First-principles data

Crystal  Symmetry  Method  Remark  Result
Hf$_4$Al$_2$CN  P-3m1  r²SCAN  -  mean interband ε2 from 800 to 2500 nm 22
Y5Mg4Ga  P4/mmm  r²SCAN  -  log moment slope with log volume -0.51; hydrostatic bulk modulus 48.0 GPa
KTP-type silver titanyl phosphate  -  r²SCAN  -  volume 12.9 Å³/atom
Ce$_2$Ac$_2$O$_7$  Fd-3m  r²SCAN  -  mean Bader basin volume (Ce) 16.3 Å³; mean Bader basin volume (Ac) 21.8 Å³; mean Bader basin volume (O) 15.5 Å³
Fe$_6$IrGe  R-3m  r²SCAN  -  sizes of spin moments (with spin-orbit coupling, Ir) 0.94 μB; net spin moment (with spin-orbit coupling) 17.32 μB per formula unit
Ba$_2$MgIr$_2$Ga  Ibam  r²SCAN  -  formation energy -0.38 eV/atom
Sc2FeNiC  P4/mmm  r²SCAN  -  interband ε2 (0.5 eV) 41; interband ε2 (0.75 eV) 34; interband ε2 (1 eV) 31; interband ε2 (1.25 eV) 25; interband ε2 (1.5 eV) 15; interband ε2 (2 eV) 15
La2Pd2Ga  Immm  r²SCAN  -  quadrupole coupling size (Pd) 274 MHz; highest NQR line (Pd) 81.7 MHz; field gradient Vzz (Ga) -1.49 ×10²¹ V/m²; field gradient's asymmetry (Ga) 0.69; quadrupole coupling size (Ga) 6.18 MHz; highest NQR line (Ga) 3.33 MHz
Mg$_2$Pt$_4$B  Cmmm  r²SCAN  elastically unstable  elastic constant (C11) 314 GPa; elastic constant (C12) 160 GPa; elastic constant (C13) 76.0 GPa; elastic constant (C22) 237 GPa; elastic constant (C23) 126 GPa; elastic constant (C33) 292 GPa
ScTi$_4$In$_5$  P4/mmm  r²SCAN  -  shear modulus 59.1 GPa; Young's modulus 146 GPa; Poisson ratio 0.24; density 6.82 g/cm³; hydrostatic bulk modulus 92.3 GPa; universal anisotropy index 0.35
Cs$_3$Zn$_2$PaO$_6$  P-3m1  HSE06  -  calculated least direct gap 3.92 eV; calculated band gap with spin-orbit coupling 3.53 eV; calculated least direct gap with spin-orbit coupling 3.93 eV
Cu$_2$Au$_5$Al  Pbam  r²SCAN  -  permittivity at 633 nm (ε1) -12; permittivity at 633 nm (ε2) 6.8